Calculated properties

Formula, Symmetry, Case, Functional, Result
monoclinic ordered Hf0.75Zr0.25Se2, C2/m, "2D sheet, 1L", r²SCAN+D3(BJ), mean distance to the nearest neighbour 2.667 Å; height between the outermost atoms 3.115 Å; lattice constant a 6.512 Å; lattice constant b 7.535 Å
monoclinic FeNi, C2/m, "(001)-oriented surface, d_slab = 8.5 Å", GGA-PBEsol, mean distance to the nearest neighbour 2.378 Å; distance between the film's outermost nuclei 7.136 Å; shortest distance between two atoms 2.365 Å
rhombohedral AsHg2I, R3m, "(11-20)-oriented surface, d_slab = 9.0 Å", GGA-PBEsol, mean distance to the nearest neighbour 2.588 Å; distance between the film's outermost nuclei 7.241 Å; shortest distance between two atoms 2.487 Å
In, -, "thin film exposing the (001) face, about 13 Å thick, with tin in place of the outermost indium", GGA-PBEsol, mean distance to the nearest neighbour 2.962 Å; height between the outermost atoms 9.491 Å; distance from a replaced site to the nearest atom of the rest of the film 2.903 Å
monoclinic O4SiTi, P21, "(001)-oriented surface, d_slab = 4.8 Å", GGA-PBEsol, mean distance to the nearest neighbour 1.646 Å; distance between the film's outermost nuclei 4.119 Å; shortest distance between two atoms 1.536 Å
NiS, -, "thin film exposing the (001) face, about 14 Å thick, with selenium in place of the outermost sulfur", GGA-PBEsol, mean distance to the nearest neighbour 2.247 Å; height between the outermost atoms 13.07 Å; distance from a replaced site to the nearest atom of the rest of the film 2.307 Å
FeMo2, P-3m1, "(11-20) surface, 10.9 Å film", GGA-PBEsol, mean distance to the nearest neighbour 2.575 Å; distance between the film's outermost nuclei 8.606 Å; shortest distance between two atoms 2.575 Å
Fe2CoO3, I4/mmm, "(001) surface, 12.6 Å film", GGA-PBEsol, mean distance to the nearest neighbour 2.071 Å; distance between the film's outermost nuclei 10.78 Å; shortest distance between two atoms 2.004 Å
monoclinic ordered PtGe0.5Si0.5, P21/c, "(001)-oriented surface, d_slab = 11.0 Å", GGA-PBEsol, mean distance to the nearest neighbour 2.410 Å; distance between the film's outermost nuclei 9.451 Å; shortest distance between two atoms 2.334 Å
tetragonal C2HfTa, P4/mmm, "(110)-oriented surface, d_slab = 6.8 Å", GGA-PBEsol, mean distance to the nearest neighbour 2.203 Å; distance between the film's outermost nuclei 4.581 Å; shortest distance between two atoms 2.087 Å
TiSi2-type Ge2Ti, -, "(001)-oriented surface, d_slab = 11.0 Å", GGA-PBE, mean distance to the nearest neighbour 2.640 Å; distance between the film's outermost nuclei 9.092 Å; shortest distance between two atoms 2.581 Å
S2Se3Sn3Te, -, 2D sheet, GGA-PBEsol, mean distance to the nearest neighbour 2.660 Å; height between the outermost atoms 3.428 Å; lattice constant a 6.573 Å; lattice constant b 11.38 Å; mean distance from Se to its 3 nearest neighbours 2.704 Å; mean distance from Te to its 3 nearest neighbours 2.884 Å
tetragonal PdTiZn2, P4/mmm, "(110)-oriented surface, d_slab = 8.5 Å", GGA-PBEsol, mean distance to the nearest neighbour 2.595 Å; distance between the film's outermost nuclei 6.556 Å; shortest distance between two atoms 2.560 Å
hexagonal Ge2Ta, P6222, "(0001)-oriented surface, d_slab = 9.0 Å", GGA-PBEsol, mean distance to the nearest neighbour 2.613 Å; distance between the film's outermost nuclei 7.099 Å; shortest distance between two atoms 2.556 Å
rhombohedral AsGePZn, R3m, "(11-20)-oriented surface, d_slab = 3.9 Å", GGA-PBEsol, mean distance to the nearest neighbour 2.287 Å; distance between the film's outermost nuclei 2.605 Å; shortest distance between two atoms 2.247 Å
L10 CuNi, -, "(110)-oriented surface, d_slab = 10.5 Å", GGA-PBEsol, mean distance to the nearest neighbour 2.442 Å; distance between the film's outermost nuclei 8.749 Å; shortest distance between two atoms 2.407 Å
tetragonal Li3PSe4, I-42m, "(100)-oriented surface, d_slab = 6.0 Å", GGA-PBE, mean distance to the nearest neighbour 2.316 Å; distance between the film's outermost nuclei 5.237 Å; shortest distance between two atoms 2.188 Å
BaIn4, -, "(100) film, about 7 Å thick, with Mg for the outermost In", GGA-PBEsol, mean distance to the nearest neighbour 3.047 Å; height between the outermost atoms 5.295 Å; distance from a replaced site to the nearest atom of the rest of the film 2.850 Å
ordered In0.5Ga0.5N, -, "thin film exposing the (11-20) face, thickness t ≈ 8 Å (ordered-cell indices), Sc substitution at the outermost In sites", LDA, mean distance to the nearest neighbour 1.938 Å; height between the outermost atoms 6.815 Å; distance from a replaced site to the nearest atom of the rest of the film 1.980 Å
rhombohedral Bi2Te3, R-3m, "2D sheet, 2-layer-thick film", PBE+D3(BJ), mean distance to the nearest neighbour 3.098 Å; height between the outermost atoms 17.71 Å; mean spacing of the layers 10.16 Å
rock-salt CTa, -, "(001)-oriented surface, d_slab = 11.2 Å", r²SCAN, mean distance to the nearest neighbour 2.181 Å; distance between the film's outermost nuclei 9.075 Å; shortest distance between two atoms 2.101 Å
9R-SZn, -, "(11-20)-oriented surface, d_slab = 5.7 Å", GGA-PBEsol, mean distance to the nearest neighbour 2.262 Å; distance between the film's outermost nuclei 4.063 Å; shortest distance between two atoms 2.233 Å
CdI2-type Te2Ti, -, "2D sheet, 3-layer-thick film", r²SCAN+D3(BJ), mean distance to the nearest neighbour 2.764 Å; height between the outermost atoms 16.75 Å; mean spacing of the layers 6.658 Å
SnSi2O6, C2/c, "(001) surface, 5.1 Å film", GGA-PBE, mean distance to the nearest neighbour 1.697 Å; distance between the film's outermost nuclei 4.208 Å; shortest distance between two atoms 1.579 Å
orthorhombic GaNb2Rh, Pmmm, "(110)-oriented surface, d_slab = 9.3 Å", GGA-PBEsol, mean distance to the nearest neighbour 2.685 Å; distance between the film's outermost nuclei 7.594 Å; shortest distance between two atoms 2.645 Å
Ce2NAs, R-3m, "(11-20) surface, 3.8 Å film", GGA-PBEsol, mean distance to the nearest neighbour 2.374 Å; distance between the film's outermost nuclei 2.547 Å; shortest distance between two atoms 2.212 Å
rhombohedral ordered InP0.5Sb0.5, R-3m, "(11-20)-oriented surface, d_slab = 7.9 Å", GGA-PBEsol, mean distance to the nearest neighbour 2.716 Å; distance between the film's outermost nuclei 6.036 Å; shortest distance between two atoms 2.592 Å
tetragonal CoNi2Si6, I4/mmm, "(100)-oriented surface, d_slab = 7.6 Å", GGA-PBE, mean distance to the nearest neighbour 2.322 Å; distance between the film's outermost nuclei 5.865 Å; shortest distance between two atoms 2.272 Å
AuPd, -, "thin film exposing the (11-20) face, ≈8-Å-thick layer, film plane {110} in the underlying cubic frame, outermost Pd exchanged for Ag", GGA-PBEsol, mean distance to the nearest neighbour 2.778 Å; height between the outermost atoms 7.105 Å; distance from a replaced site to the nearest atom of the rest of the film 2.776 Å
orthorhombic IrO4Ti, Cmmm, "(100)-oriented surface, d_slab = 6.4 Å", GGA-PBEsol, mean distance to the nearest neighbour 1.891 Å; distance between the film's outermost nuclei 5.690 Å; shortest distance between two atoms 1.843 Å
cubic AlAs, -, "(110)-oriented surface, d_slab = 4.1 Å", GGA-PBE, mean distance to the nearest neighbour 2.416 Å; distance between the film's outermost nuclei 2.487 Å; shortest distance between two atoms 2.416 Å
orthorhombic GaNi2Sb, Pmn21, "(100)-oriented surface, d_slab = 3.7 Å", GGA-PBEsol, mean distance to the nearest neighbour 2.394 Å; distance between the film's outermost nuclei 2.994 Å; shortest distance between two atoms 2.360 Å